Simulation summary

cubic platinum dialuminide (PtAl₂) (space group #225), suspended 0.94 nm diameter [100]-oriented nanowire, modeled as a periodic Al₁₆Pt₈ cell of 24 atoms by PBEsol + non-self-consistent spin-orbit coupling on rescaled r2SCAN geometries -> density of states at the Fermi level 0.434 states/(eV atom)
cubic nickel monoaluminide (NiAl) (space group #221), suspended 1.92 nm diameter [111]-oriented nanowire, modeled as a periodic Al₆₁Ni₆₁ cell of 122 atoms by RPBE on rescaled r2SCAN geometries -> density of states at the Fermi level 0.564 states/(eV atom)
Al2Sc (space group Fd-3m), randomly placed Al vacancies, 5.9 per 100 lattice sites, or 9% of the Al sites by DFT-PBEsol -> density of states at the Fermi level 0.78 states/(eV atom)
cubic iridium (Ir) (space group #225), substrate-free layer, 5.12 nm thick, parallel to the (111) plane, number of atomic layers N = 23 by PBEsol on rescaled r2SCAN geometries -> density of states at the Fermi level 0.949 states/(eV atom)
cubic purple plague (AuAl₂) (space group #225), substrate-free layer, 0.5 nm thick, parallel to the (100) plane, 3-layer slab, Al-terminated on both sides by PBEsol + non-self-consistent spin-orbit coupling on rescaled r2SCAN geometries -> density of states at the Fermi level 0.659 states/(eV atom)
hexagonal Al₃Ir (space group #194), suspended 0.79 nm diameter [101̄0]-oriented nanowire, modeled as a periodic Al₁₈Ir₆ cell of 24 atoms by PBEsol on rescaled r2SCAN geometries -> density of states at the Fermi level 0.461 states/(eV atom)
orthorhombic nickel monosilicide (NiSi) (space group #62), Co randomly substituted for Ni, concentration 6% on the nickel sublattice, 3.1 per 100 sites overall by r2SCAN on PBEsol geometries -> density of states at the Fermi level 0.26 states/(eV atom)
tetragonal diplatinum silicide (Pt₂Si) (space group #139), substrate-free layer, 1.89 nm thick, parallel to the (001) plane, 13-layer slab, Si-terminated on both sides by DFT-r2SCAN -> density of states at the Fermi level 0.373 states/(eV atom)
cubic tantalum nitride (TaN) (space group #225), substrate-free layer, 1.1 nm thick, parallel to the (100) plane, number of atomic layers N = 5 by PBEsol + non-self-consistent spin-orbit coupling on rescaled r2SCAN geometries -> density of states at the Fermi level 0.490 states/(eV atom)
Nb3Al (space group Pm-3n), antisite disorder, long-range order parameter 0.00, where 1 is ordered and 0 random by DFT-PBEsol -> density of states at the Fermi level 0.89 states/(eV atom), per-atom energy increase over the pristine crystal 0.136 eV atom⁻¹
orthorhombic titanium disilicide (TiSi₂) (space group #70), Pt randomly substituted for Ti, concentration 9% on the titanium sublattice, 2.9 per 100 sites overall by LDA on PBEsol geometries -> density of states at the Fermi level 0.34 states/(eV atom)
tetragonal copper dialuminide (CuAl₂) (space group #140), Nb randomly substituted for Al, concentration 4% on the aluminum sublattice, 2.9 per 100 sites overall by r2SCAN on PBEsol geometries (remark: many defects may have changed form on relaxing) -> density of states at the Fermi level 0.32 states/(eV atom)
CoSi (space group P213), free-standing 0.62 nm thick (110) film, 12 atomic layers, both faces Si-terminated and cut 0.58 Å above the next Co/Si layer, with 3.7 H atoms/nm² adsorbed in an ordered layer on the top face by PBEsol on rescaled r2SCAN geometries (remark: functionals differ widely on its moments) -> DOS at EF per conductor atom 0.637 states/(eV atom)
hexagonal titanium (Ti) (space group #194), suspended 0.78 nm diameter [101̄0]-oriented nanowire, periodic cell containing 14 atoms by RPBE on rescaled r2SCAN geometries (remark: partly reconstructed from the ideal cut; a lower magnetic state may have been missed; functionals differ widely on its moments) -> density of states at the Fermi level 2.20 states/(eV atom)
Al (space group Fm-3m), randomly placed Pd atoms on Al sites, 2.9 per 100 lattice sites by r2SCAN on PBEsol geometries -> density of states at the Fermi level 0.36 states/(eV atom)
orthorhombic platinum silicide (PtSi) (space group #62), suspended 0.95 nm diameter [001]-oriented nanowire, modeled as a periodic Pt₁₄Si₁₄ cell of 28 atoms by PBEsol on rescaled r2SCAN geometries (remark: partly reconstructed from the ideal cut) -> Fermi-level density of states D(EF) after broadening (EF lying in the energy gap) 0.286 states/(eV atom)
tetragonal Os₂Al₃ (space group #139), suspended 0.77 nm diameter [110]-oriented nanowire, modeled as a periodic Al₉Os₆ cell of 15 atoms by RPBE on rescaled r2SCAN geometries -> density of states at the Fermi level 0.743 states/(eV atom)
RhSi (space group Pnma), free-standing 1.91 nm thick (001) film, 24 atomic layers, both faces Si-terminated and cut 0.93 Å above the next Rh layer by RPBE on rescaled r2SCAN geometries -> density of states at the Fermi level 0.305 states/(eV atom)
hexagonal tungsten carbide (WC) (space group #187), substrate-free layer, 3.06 nm thick, parallel to the (112̄0) plane, number of atomic layers N = 21 by PBEsol + non-self-consistent spin-orbit coupling on rescaled r2SCAN geometries (remark: functionals differ widely on its moments) -> density of states at the Fermi level 0.222 states/(eV atom)